intermetallic VZn3Ga3 in R-3m
functional: r2SCAN meta-GGA
calculated bandgap: 0.00 eV

C7H5N3O6 in P-1
functional: r2SCAN+rVV10
calculated bandgap: 2.92 eV

copper chromium sulfide (CuCr4S8) in F-43m
functional: HSE06 hybrid DFT
calculated bandgap: 0.00 eV

HoCrTeO6 in P-31c
functional: HSE06 hybrid DFT
remark: 4f levels left out
calculated bandgap: 4.48 eV

intermetallic Ca2Ir2Al3 in C2/m
functional: r2SCAN meta-GGA
calculated bandgap: 0.00 eV

bismuth iron oxide (BiFeO3) in R-3
functional: HSE06 hybrid DFT
calculated bandgap: 3.19 eV

europium vanadium fluoride (Eu2VF8) in P-1
functional: r2SCAN+U
calculated bandgap: 0.00 eV

Ca6N3H2Br in P-3m1
functional: HSE06 hybrid DFT
calculated bandgap: 3.11 eV